Simulation summary

compound, space group, system, functional, result
tetragonal Zr4PtAg, "P4/mmm, #123", "Pt-site Al (Al_Pt), 1 in 4", r2SCAN meta-GGA, a-axis lattice constant 3.270 angstrom; c-axis length 11.69 angstrom; average of the 8 shortest interatomic distances from the doping site 2.947 angstrom; lattice volume change on a per-atom basis 0.744 %
monoclinic BaYCuSe3, "P21/m, #11", -, DFT (PBEsol), a-axis lattice constant 8.697 angstrom; length of lattice vector b 4.097 angstrom; c-axis length 9.097 angstrom; calculated density 5.602 g/cc; mean nearest-neighbour distance 2.709 angstrom; angle β between the conventional lattice vectors a and c 105.6 degrees
TiAl3-type Pd3In, "I4/mmm, #139", "In-site Ge (Ge_In), 1 in 8", r2SCAN meta-GGA, a-axis lattice constant 4.131 angstrom; c-axis length 7.425 angstrom; average of the 12 shortest interatomic distances from the doping site 2.783 angstrom; lattice volume change on a per-atom basis -0.905 %
PtNiCu3, Imm2, -, r2SCAN meta-GGA, a-axis lattice constant 2.658 angstrom; length of lattice vector b 3.520 angstrom; c-axis length 12.95 angstrom; calculated density 12.18 g/cc; mean nearest-neighbour distance 2.482 angstrom; min. internuclear distance 2.438 angstrom
monoclinic In5Al3As2Sb6, "Pm, #6", "Sb-site Se (Se_Sb) (site 1 of 6), 1 in 12", r2SCAN meta-GGA, a-axis lattice constant 9.026 angstrom; length of lattice vector b 4.425 angstrom; c-axis length 12.41 angstrom; average of the 4 shortest interatomic distances from the doping site 2.748 angstrom; lattice volume change on a per-atom basis -0.486 %
monoclinic TaRh, "P21/m, #11", "Ta-site W (W_Ta), 1 in 16", r2SCAN meta-GGA, a-axis lattice constant 2.825 angstrom; length of lattice vector b 4.579 angstrom; c-axis length 4.892 angstrom; average of the 12 shortest interatomic distances from the doping site 2.816 angstrom; lattice volume change on a per-atom basis -0.449 %
cubic VIrCoGa, "F-43m, #216", -, r2SCAN meta-GGA, a-axis lattice constant 5.931 angstrom
hexagonal Mn3Al9Si, "P63/mmc, #194", "Al-site Zn (Zn_Al) (13-fold site), 1 in 18", r2SCAN meta-GGA, a-axis lattice constant 7.451 angstrom; c-axis length 7.714 angstrom; average of the 13 shortest interatomic distances from the doping site 2.801 angstrom; lattice volume change on a per-atom basis 0.061 %